[r2SCAN] LiBeN in P21/c: bulk elastic modulus = 99 GPa
[r2SCAN] KCu2TaSe4 in Ama2: bulk elastic modulus = 23 GPa
[r2SCAN] FeIr in P-6m2: bulk elastic modulus = 251 GPa
[r2SCAN] LaZnGa in P63/mmc: bulk elastic modulus = 66 GPa
[r2SCAN] MoPd8 in I4/mmm: bulk elastic modulus = 201 GPa
[r2SCAN] BeGeSbP in Cc: bulk elastic modulus = 72 GPa
[r2SCAN] Ti4BeN2 in Cmcm: bulk elastic modulus = 196 GPa
[r2SCAN+rVV10] Ho2O2S in P-3m1: bulk elastic modulus = 138 GPa
[r2SCAN] Ag5InSn in C2/c: bulk elastic modulus = 86 GPa
[r2SCAN] SrNi2Al5 in Immm: bulk elastic modulus = 84 GPa
[r2SCAN] Nd2Co2SiC in Immm: bulk elastic modulus = 108 GPa
[r2SCAN] Fe13Ga3 in Amm2: bulk elastic modulus = 155 GPa
[r2SCAN+U] Ba4Cu2Sc2O9 in Fmmm: bulk elastic modulus = 102 GPa
[r2SCAN] Gd2Cu2Sn in P4/mbm: bulk elastic modulus = 79 GPa
[r2SCAN] PdIn in Pm-3m: bulk elastic modulus = 134 GPa
[r2SCAN+rVV10] Ba2Sb in I4/mmm: bulk elastic modulus = 26 GPa
[PBEsol] LiVAs in P4/nmm: bulk elastic modulus = 70 GPa
[r2SCAN+rVV10] InSbS4 in P2/m: bulk elastic modulus = 35 GPa
[r2SCAN] CaFe2O4-type NaRu2O4: bulk elastic modulus = 174 GPa
[r2SCAN] Y2O2(O2) in C2/m: bulk elastic modulus = 149 GPa
[r2SCAN] NaScSi2O6 pyroxene: bulk elastic modulus = 112 GPa
[r2SCAN] Sc4Pt3Ag in R-3m: bulk elastic modulus = 133 GPa
[r2SCAN] TaVB4 in P6/mmm: bulk elastic modulus = 277 GPa
[r2SCAN+U] BiNiO(AsO4) in P-1: bulk elastic modulus = 76 GPa
[r2SCAN] In4PbBi3 in I4/mcm: bulk elastic modulus = 42 GPa
[r2SCAN] Th3PN3 in R3m: bulk elastic modulus = 133 GPa
[r2SCAN+U] CuCrTeO6 in Pnn2: bulk elastic modulus = 196 GPa
[r2SCAN] Ti3GaC in Cmcm: bulk elastic modulus = 157 GPa
[r2SCAN] alpha-Mg2C3: bulk elastic modulus = 96 GPa; vs experimental value: Mg2C3 (β, monoclinic, C2/m): bulk modulus 103 GPa
[r2SCAN] SrNiSn2 in Cmcm: bulk elastic modulus = 64 GPa
[r2SCAN+rVV10] CsBeSbSe3 in P21/c: bulk elastic modulus = 15 GPa
[r2SCAN+rVV10] AgC2O2 in P21/c: bulk elastic modulus = 43 GPa